Simulation summary

| Compound | System | Method | Remark | Energy of the final state relative to the neutral passivated site alone and HF in the gas [eV] |
|---|---|---|---|---|
| As–As bonded As dangling bond with two further Ga back-bonds, close to the Al₂O₃-on-As-terminated GaAs(001) interface | 1.6 Å into the GaAs from interface 2, the lower As-terminated (001) face of GaAs against Al2O3, total charge 0, reaction: among the atoms of As-H + HF, a step that breaks As-H, As-H, Ga-As and Al-F and forms As-As, As-H, Ga-H, Al-F, O-Al and Al-F | RPBE | one path at one site in one model; an end point may not be fully relaxed; not checked against measurements | -0.49 |
| SiO₂ on biaxially strained Si₀.₇₅Ge₀.₂₅(110) (in-plane lattice constant of Si) | Si dangling bond (backed by three Si, a centre of the Pb family) near the interface, 0.7 Å into the Si0.75Ge0.25 from interface 2, total charge 0, reaction: Si-H + HF → Si-F + H2 | r²SCAN | one path at one site in one model; an end point may not be fully relaxed; the products have a lower arrangement; not checked against measurements | 0.58 |